Compound; System; Method; Remark; Result
[Sn(OH)₄(H₂O)₂](aq) + H₄SiO₄(aq) = [Sn(H₃SiO₄)(OH)₃(H₂O)₂](aq) + H₂O; ligand, in any protonation state: silicate; ωB97M-V/SMD//B3LYP-D4 with 12 explicit outer waters plus a DLPNO-CCSD(T) correction found without them; not checked against measurements, and ωB97M-V/SMD's mean absolute error on binding constants is 1.8 log units; log10 of the equilibrium constant at 25 °C 0.8
the aqueous equilibrium [WO3(OH)]⁻ + C4H6O6 ⇌ [WO2(C4H4O6)(OH)]⁻ + H2O; ligand, in any protonation state: L-tartrate; LC-ωPBE-D3(BJ)/SMD//B3LYP-D4 with no outer waters; not checked against measurements, and ωB97M-V/SMD's mean absolute error on binding constants is 8.1 log units; log10 of the equilibrium constant at 25 °C 7.4
the aqueous equilibrium [AsO2(OH)2]⁻ + H2O2 ⇌ [AsO2(HO2)(OH)]⁻ + H2O; ligand, in any protonation state: peroxide; PBE0-D3(BJ)/SMD//B3LYP-D4 with no outer waters; not checked against measurements, and ωB97M-V/SMD's mean absolute error on binding constants is 8.1 log units; log10 of the equilibrium constant at 25 °C -2.0
the aqueous equilibrium [MoOCl2(H2O)3] + Cl⁻ + H⁺ ⇌ [MoCl3(OH)(H2O)2] + H2O; -; ωB97M-V/SMD//B3LYP-D4 with no outer waters and a literature proton hydration energy; not checked against measurements, and ωB97M-V/SMD's mean absolute error on binding constants is 8.1 log units; "log10 of the equilibrium constant at 25 °C 2.0; standard Gibbs energy of reaction at 25 °C -11.4 kJ/mol"
the aqueous equilibrium [TaO(OH)3(H2O)2] + C2H4O3 ⇌ [Ta(C2H2O3)(OH)3(H2O)] + 2 H2O; ligand, in any protonation state: glycolate; r²SCAN-D4/SMD//B3LYP-D4 with 12 explicit outer waters; not checked against measurements, and ωB97M-V/SMD's mean absolute error on binding constants is 1.8 log units; log10 of the equilibrium constant at 25 °C 6.7
[Ru(OH)₄(H₂O)₂](aq) + NH₃(aq) = [Ru(NH₃)(OH)₄(H₂O)](aq) + H₂O; -; ωB97M-V/SMD//B3LYP-D4 with no outer waters; not checked against measurements, and ωB97M-V/SMD's mean absolute error on binding constants is 8.1 log units; "log10 of the equilibrium constant at 25 °C 8.1; standard Gibbs energy of reaction at 25 °C -46.1 kJ/mol"
binding of HCO₃⁻ to [TaO(OH)₃(H₂O)₂] in water with uptake of one H⁺ to form [Ta(HCO₃)(OH)₄(H₂O)] and H₂O; ligand, in any protonation state: carbonate; PBE0-D3(BJ)/SMD//B3LYP-D4 with 12 explicit outer waters; not checked against measurements, and ωB97M-V/SMD's mean absolute error on binding constants is 1.8 log units; log10 of the equilibrium constant at 25 °C 5.9
conversion of [VO₂Cl(OH)]⁻ to [VO₂Cl₂]⁻ in water that consumes one Cl⁻ and one H⁺ and releases one H₂O; -; r²SCAN-D4/SMD//B3LYP-D4 with 12 explicit outer waters; not checked against measurements, and ωB97M-V/SMD's mean absolute error on binding constants is 1.8 log units; log10 of the equilibrium constant at 25 °C -6.5
ligand-exchange equilibrium [CrO₃(OH)]⁻ + HF ⇌ [CrO₃F]⁻ + H₂O in water; -; ωB97M-V/C-PCM//B3LYP-D4 with no outer waters; not checked against measurements, and ωB97M-V/SMD's mean absolute error on binding constants is 8.1 log units; log10 of the equilibrium constant at 25 °C 5.9
aqueous equilibrium [MoO3(OH)]⁻ + HF + H2O ⇌ [MoO3F(H2O)2]⁻; -; ωB97M-V/SMD//B3LYP-D4 with 12 explicit outer waters; not checked against measurements, and ωB97M-V/SMD's mean absolute error on binding constants is 1.8 log units; "log10 of the equilibrium constant at 25 °C 1.7; standard Gibbs energy of reaction at 25 °C -9.5 kJ/mol"
ligand-exchange equilibrium [TaO(OH)₄(H₂O)]⁻ + H₃PO₄ ⇌ [Ta(HPO₄)(OH)₄(H₂O)]⁻ + H₂O in water; ligand, in any protonation state: phosphate; PBE0-D3(BJ)/SMD//B3LYP-D4 with no outer waters; not checked against measurements, and ωB97M-V/SMD's mean absolute error on binding constants is 8.1 log units; log10 of the equilibrium constant at 25 °C 13.6
[B(OH)₃](aq) + H₂O₂(aq) = [B(HO₂)(OH)₂](aq) + H₂O; ligand, in any protonation state: peroxide; r²SCAN-D4/SMD//B3LYP-D4 with 12 explicit outer waters; not checked against measurements, and ωB97M-V/SMD's mean absolute error on binding constants is 1.8 log units; log10 of the equilibrium constant at 25 °C 0.5
[Hf(OH)₄(H₂O)₂](aq) + C₂H₄O₃(aq) = [Hf(C₂H₂O₃)(OH)₂(H₂O)₃](aq) + H₂O; ligand, in any protonation state: glycolate; ωB97M-V/C-PCM//B3LYP-D4 with no outer waters; not checked against measurements, and ωB97M-V/SMD's mean absolute error on binding constants is 8.1 log units; log10 of the equilibrium constant at 25 °C 5.4
reaction of aqueous Sb(OH)₃ with C₄H₆O₆ to form Sb(C₄H₄O₆)(OH)(H₂O)₂; ligand, in any protonation state: L-tartrate; PBE0-D3(BJ)/SMD//B3LYP-D4 with 12 explicit outer waters; not checked against measurements, and ωB97M-V/SMD's mean absolute error on binding constants is 1.8 log units; log10 of the equilibrium constant at 25 °C 4.7
[RuO₂F(OH)(H₂O)](aq) + HF(aq) = [RuO₂F₂(H₂O)](aq) + H₂O; -; PBE0-D3(BJ)/SMD//B3LYP-D4 with no outer waters; not checked against measurements, and ωB97M-V/SMD's mean absolute error on binding constants is 8.1 log units; log10 of the equilibrium constant at 25 °C -0.9
[TiOF₂(OH)₂]²⁻(aq) + HF(aq) ⇌ [TiOF₃(OH)]²⁻(aq) + H₂O; -; ωB97M-V/SMD//B3LYP-D4 with 12 explicit outer waters; not checked against measurements, and ωB97M-V/SMD's mean absolute error on binding constants is 1.8 log units; "log10 of the equilibrium constant at 25 °C 7.2; standard Gibbs energy of reaction at 25 °C -41.0 kJ/mol"
the aqueous equilibrium [Hf(OH)2(H2O)6]²⁺ + C2H4O2 ⇌ [Hf(C2H3O2)(OH)(H2O)4]²⁺ + 3 H2O; ligand, in any protonation state: acetate; ωB97M-V/C-PCM//B3LYP-D4 with no outer waters; not checked against measurements, and ωB97M-V/SMD's mean absolute error on binding constants is 8.1 log units; log10 of the equilibrium constant at 25 °C 5.3
the aqueous equilibrium [MoO2(OH)2(H2O)] + C6H6O2 ⇌ [MoO2(C6H5O2)(OH)(H2O)] + H2O; ligand, in any protonation state: catecholate; DLPNO-CCSD(T)/CBS//B3LYP-D4 plus ωB97M-V/SMD solvation with no outer waters; not checked against measurements, and ωB97M-V/SMD's mean absolute error on binding constants is 8.1 log units; log10 of the equilibrium constant at 25 °C 2.1
[VO(OH)₃](aq) + C₂H₅NO₂(aq) = [VO₂(C₂H₄NO₂)(H₂O)](aq) + H₂O; ligand, in any protonation state: glycinate; PBE0-D3(BJ)/SMD//B3LYP-D4 with 12 explicit outer waters; not checked against measurements, and ωB97M-V/SMD's mean absolute error on binding constants is 1.8 log units; log10 of the equilibrium constant at 25 °C -0.7
aqueous-phase ligand substitution step [HfCl₂(OH)₄]²⁻ + H⁺ + Cl⁻ ⇄ [HfCl₃(OH)₃]²⁻ + H₂O; -; LC-ωPBE-D3(BJ)/SMD//B3LYP-D4 with no outer waters and a literature proton hydration energy; not checked against measurements, and ωB97M-V/SMD's mean absolute error on binding constants is 8.1 log units; log10 of the equilibrium constant at 25 °C 12.9
[Hf(OH)₄(H₂O)₂](aq) + H₂O₂(aq) = [Hf(HO₂)(OH)₃(H₂O)₂](aq) + H₂O; ligand, in any protonation state: peroxide; r²SCAN-D4/SMD//B3LYP-D4 with no outer waters; not checked against measurements, and ωB97M-V/SMD's mean absolute error on binding constants is 8.1 log units; log10 of the equilibrium constant at 25 °C 1.1
the aqueous equilibrium [GeCl2(OH)2(H2O)] + Cl⁻ + H⁺ ⇌ [GeCl3(OH)] + 2 H2O; -; r²SCAN-D4/SMD//B3LYP-D4 with 12 explicit outer waters; "not checked against measurements, and ωB97M-V/SMD's mean absolute error on binding constants is 1.8 log units; a structure keeps a stray imaginary mode"; log10 of the equilibrium constant at 25 °C -9.8
[TaO(OH)₃(H₂O)₂](aq) + NH₂OH(aq) = [Ta(NH₂O)(OH)₄(H₂O)](aq) + H₂O; ligand, in any protonation state: hydroxylamine; r²SCAN-D4/SMD//B3LYP-D4 with no outer waters; not checked against measurements, and ωB97M-V/SMD's mean absolute error on binding constants is 8.1 log units; log10 of the equilibrium constant at 25 °C 7.5
ligand-exchange equilibrium [MoO₃(OH)]⁻ + C₂H₄O₂ ⇌ [MoO₃(C₂H₃O₂)]⁻ + H₂O in water; ligand, in any protonation state: acetate; LC-ωPBE-D3(BJ)/SMD//B3LYP-D4 with no outer waters; not checked against measurements, and ωB97M-V/SMD's mean absolute error on binding constants is 8.1 log units; log10 of the equilibrium constant at 25 °C -1.7
[TiO(OH)₄]²⁻(aq) + HF(aq) ⇌ [TiOF(OH)₃]²⁻(aq) + H₂O; -; ωB97M-V/SMD//B3LYP-D4 with 12 explicit outer waters; not checked against measurements, and ωB97M-V/SMD's mean absolute error on binding constants is 1.8 log units; "log10 of the equilibrium constant at 25 °C 8.8; standard Gibbs energy of reaction at 25 °C -50.3 kJ/mol"
[Ge(C₂H₃O₂)(OH)₃(H₂O)](aq) + C₂H₄O₂(aq) = [Ge(C₂H₃O₂)(C₂H₄O₂)(OH)₃](aq) + H₂O; ligand, in any protonation state: acetate; ωB97M-V/SMD//B3LYP-D4 with 12 explicit outer waters plus a DLPNO-CCSD(T) correction found without them; not checked against measurements, and ωB97M-V/SMD's mean absolute error on binding constants is 1.8 log units; log10 of the equilibrium constant at 25 °C -1.8
aqueous equilibrium [VO2(H2O)4]⁺ + Cl⁻ + H⁺ ⇌ [VOCl(OH)(H2O)3]⁺ + H2O; -; PBE0-D3(BJ)/SMD//B3LYP-D4 with 12 explicit outer waters; not checked against measurements, and ωB97M-V/SMD's mean absolute error on binding constants is 1.8 log units; log10 of the equilibrium constant at 25 °C -5.3
ligand exchange [VO₂(H₂O)₄]⁺ + C₄H₆O₆ → [VO₂(C₄H₆O₆)(H₂O)₃]⁺ + H₂O in water; ligand, in any protonation state: L-tartrate; ωB97M-V/SMD//B3LYP-D4 with 12 explicit outer waters; not checked against measurements, and ωB97M-V/SMD's mean absolute error on binding constants is 1.8 log units; "log10 of the equilibrium constant at 25 °C -1.7; standard Gibbs energy of reaction at 25 °C 9.5 kJ/mol"
the aqueous equilibrium [TaO(C2H4NO2)(OH)2(H2O)] + C2H5NO2 ⇌ [TaO(C2H4NO2)2(OH)(H2O)] + H2O; ligand, in any protonation state: glycinate; DLPNO-CCSD(T)/CBS//B3LYP-D4 plus ωB97M-V/SMD solvation with no outer waters; not checked against measurements, and ωB97M-V/SMD's mean absolute error on binding constants is 8.1 log units; log10 of the equilibrium constant at 25 °C 2.4
[MoO₄]²⁻(aq) + C₂H₅NO₂(aq) ⇌ [MoO₃(C₂H₃NO₂)]²⁻(aq) + H₂O; ligand, in any protonation state: acetohydroxamate; ωB97M-V/SMD//B3LYP-D4 with 12 explicit outer waters; not checked against measurements, and ωB97M-V/SMD's mean absolute error on binding constants is 1.8 log units; "log10 of the equilibrium constant at 25 °C -2.2; standard Gibbs energy of reaction at 25 °C 12.3 kJ/mol"
[Hf(OH)₄(H₂O)₂](aq) + CH₂O₂(aq) = [Hf(CHO₂)(OH)₃(H₂O)₂](aq) + H₂O; ligand, in any protonation state: formate; ωB97M-V/SMD//B3LYP-D4 with 12 explicit outer waters; not checked against measurements, and ωB97M-V/SMD's mean absolute error on binding constants is 1.8 log units; "log10 of the equilibrium constant at 25 °C 5.3; standard Gibbs energy of reaction at 25 °C -30.2 kJ/mol"
the aqueous equilibrium [TaO(OH)3(H2O)2] + C6H6O ⇌ [Ta(C6H5O)(OH)4(H2O)] + H2O; ligand, in any protonation state: phenolate; r²SCAN-D4/SMD//B3LYP-D4 with no outer waters; not checked against measurements, and ωB97M-V/SMD's mean absolute error on binding constants is 8.1 log units; log10 of the equilibrium constant at 25 °C 2.6